Calculated properties

monoclinic ZrTi$_{5}$C$_{6}$ (C2/m) was studied in DFT (r2SCAN), where its energy of formation equals -0.9 eV/atom. Within DFT (r2SCAN), the (100) surface of GeTcO4 (I41md) is found to have a surface energy of 1.2 J/m2. Ca3Co2O5 (P-3m1) was studied in r²SCAN+U, where its energy of formation equals -2.4 eV/atom. tetragonal CsMnAs (P4/nmm) was studied in r²SCAN+rVV10, where its bulk modulus equals 25 GPa. orthorhombic ordered Sn$_{0.5}$Ge$_{0.5}$P$_{2}$ (Pbam) was studied in DFT (r2SCAN), where its bulk modulus equals 20 GPa. trigonal Ga$_{2}$B$_{3}$ (P-3) was studied in DFT (r2SCAN), where its volume equals 12 Å³/atom. Within DFT (r2SCAN), cubic Ti$_{3}$VRu$_{8}$Ge$_{3}$Si (Pm-3m) is found to have a bulk modulus of 252 GPa. Within DFT (r2SCAN), rhombohedral ZrFe$_{2}$Cu (R3m) is found to have a density of 7.75 g/cm³ and a states at Fermi level of 0.639 per eV per atom.